DFT results

Within r2SCAN meta-GGA, CuSbS (space group No. 62) is found to have a shear modulus of 26.8 GPa, a Young's modulus of 70.4 GPa, a Poisson ratio of 0.31, a density of 5.36 g/cm³, a hydrostatic bulk modulus of 63.1 GPa and a universal anisotropy index of 0.94.
TlHgRhF6 (space group P312) was studied in r2SCAN meta-GGA, where its mean Bader charge (Tl) equals 0.95 e, its mean Bader charge (Hg) equals 1.29 e, its mean Bader charge (Rh) equals 1.68 e and its mean Bader charge (F) equals -0.65 e.
BaSc₂O₄ (space group No. 15) was studied in GW (G0W0@r2SCAN), where its calculated band gap equals 6.42 eV.
Within r2SCAN meta-GGA, MgScRhO₄ (space group No. 74) is found to have a r2SCAN gap without the coupling of 1.38 eV.
AcRh₂Sn (space group No. 166) was studied in r2SCAN meta-GGA, where its absorption of a small sphere in water (400 to 700 nm) equals 16 μm²/μm³ and its absorption of a small sphere in water (700 to 1350 nm) equals 6.7 μm²/μm³.
Within r2SCAN+rVV10, CsKUSe₄ (space group No. 63) is found to have an electrons per atom (filled shells, Cs 5p) of 6.0, a band centre from the valence band top (filled shells, Cs 5p) of -7.89 eV, an electrons per atom (filled shells, K 3p) of 6.0, a band centre from the valence band top (filled shells, K 3p) of -13.80 eV, an electrons per atom (filled shells, U 6d) of 3.0 and an electrons per atom (filled shells, U 5f) of 2.9.
Within r2SCAN meta-GGA, Pd₅Pt₄Si₄ (space group No. 87) is found to have an electrons per atom (filled shells, Pd 4d) of 9.3, a band centre from the Fermi level (filled shells, Pd 4d) of -3.49 eV, an electrons per atom (filled shells, Pt 5d) of 9.0, a band centre from the Fermi level (filled shells, Pt 5d) of -4.07 eV, an electrons per atom (filled shells, Si 3p) of 2.7 and a band centre from the Fermi level (filled shells, Si 3p) of -5.01 eV.
Sr₄RhAg₃ (space group No. 25) was studied in r2SCAN meta-GGA, where its plasma frequency equals 3.24 eV, its rms Fermi velocity equals 4.69 ×10⁵ m/s, its resistivity times mean free path equals 24.3 ×10⁻¹⁶ Ω m², its lowest plasma frequency equals 2.48 eV, its highest plasma frequency equals 4.01 eV and its resistivity times mean free path along best axis equals 16.8 ×10⁻¹⁶ Ω m².
Te6O11Cl2 (space group Cmcm) was studied in r2SCAN+rVV10, where its electron density of states mass equals 3.2 m_e, its effective density of conduction states at 300 K equals 1.4e+20 per cm³, its distance to the next conduction band equals 0.00 eV, its hole mass equals 3.0 m_e, its hole density of states mass equals 4.7 m_e and its effective density of valence states at 300 K equals 2.6e+20 per cm³.
Within r2SCAN meta-GGA, Li₂Ba₂TcO₆ (space group No. 166) is found to have a magnetic moment of 0.09 μB per atom.
C₁₅H₂₄Cl₂FeN₂₄O₈ (space group No. 146) was studied in r2SCAN+rVV10, where its electrons per atom (filled shells, N 2p) equals 2.8, its band centre from the valence band top (filled shells, N 2p) equals -5.26 eV, its electrons per atom (filled shells, H 1s) equals 0.6, its band centre from the valence band top (filled shells, H 1s) equals -6.48 eV, its electrons per atom (filled shells, Cl 3p) equals 1.4 and its band centre from the valence band top (filled shells, Cl 3p) equals -8.27 eV.
SrMgAu₅ (space group No. 119) was studied in r2SCAN meta-GGA, where its shear modulus equals 24.1 GPa, its Young's modulus equals 66.5 GPa, its Poisson ratio equals 0.38, its density equals 12.9 g/cm³, its hydrostatic bulk modulus equals 94.3 GPa and its universal anisotropy index equals 0.74.
Within r2SCAN+U+rVV10, KLiFe₂Br₈ (space group No. 147) is found to have a magnetic moment of 0.00 μB per atom.
Cu₃Au₂Zn₄ (space group No. 12) was studied in r2SCAN meta-GGA, where its interband ε2 (3 eV) equals 9.0 and its interband ε2 (5 eV) equals 4.8.
Within r2SCAN meta-GGA, PbGa₂Cl₂F₆ (space group No. 164) is found to have a r2SCAN gap without the coupling of 5.26 eV.
Within r2SCAN shifted to the HSE06 gap, LiIO₄ (lithium periodate) (space group No. 14) is found to have a refractive index at long wavelengths of 1.77, an electronic permittivity of 3.13, a refractive index at 589 nm of 1.81, a birefringence at long wavelengths of 0.015, a birefringence at 589 nm of 0.019 and a Abbe number of 28.
CuCoF6 (space group C2/m) was studied in r2SCAN+U+rVV10, where its bulk modulus equals 61 GPa.
Within r2SCAN meta-GGA, Mg6AgSn (space group P4/mmm) is found to have a states at the Fermi level per eV per atom of its element (Ag 4d) of 0.038, a states at the Fermi level per eV per atom of its element (Sn 5s) of 0.028 and a states at the Fermi level per eV per atom of its element (Sn 5p) of 0.39.
Sr₆SbAs₂I₃ (space group No. 12) was studied in r2SCAN+rVV10, where its mean Bader basin volume (Sr) equals 21.4 Å³, its mean Bader basin volume (Sb) equals 55.8 Å³, its mean Bader basin volume (As) equals 47.4 Å³ and its mean Bader basin volume (I) equals 54.0 Å³.
Within r2SCAN+rVV10, C₁₀H₉ClN₄S (space group No. 2) is found to have an elastic constant (C11) of 19.5 GPa, an elastic constant (C12) of 9.6 GPa, an elastic constant (C13) of 11.6 GPa, an elastic constant (C22) of 12.5 GPa, an elastic constant (C23) of 10.7 GPa and an elastic constant (C33) of 21.1 GPa.
Within r2SCAN meta-GGA, Ag₄SiP₈ (space group No. 88) is found to have a mean Bader basin volume (Ag) of 20.1 Å³, a mean Bader basin volume (Si) of 8.7 Å³ and a mean Bader basin volume (P) of 19.7 Å³.
BiCmI₆ (space group No. 5) was studied in r2SCAN+rVV10 shifted to the HSE06 gap, where its onset of direct absorption at 1 per μm equals 3.70 eV, its calculated onset above band gap equals 0.29 eV, its onset of direct absorption at 10 per μm equals 3.91 eV, its direct absorption at 589 nm equals 0.00 per μm and its efficiency of an ideal solar cell 0.5 μm thick by direct absorption equals 0.5 %.
Nb₅Mo₄Ir (space group No. 123) was studied in r2SCAN meta-GGA, where its shear modulus equals 79.4 GPa, its Young's modulus equals 214 GPa, its Poisson ratio equals 0.35, its density equals 10.4 g/cm³, its hydrostatic bulk modulus equals 233 GPa and its universal anisotropy index equals 0.43.
Within r2SCAN+rVV10, HgCdSe2 (space group Pmn21) is found to have a gap slope with pressure of 30.5 meV/GPa, a calculated gap slope with log volume of -1.63 eV, a calculated least direct gap slope with log volume of -1.63 eV and a hydrostatic bulk modulus of 53.4 GPa.